First-principles data

Within PET-OMAD-S (machine-learned potential), InAsSb2Se2Te4 (Imm2) (remark: doubtful: the cell and its end members may not have kept one structure) is found to have an InSbSeTe2–AsSbSeTe2 mixing energy (Imm2 endmembers as reference) of 36.33 meV per atom.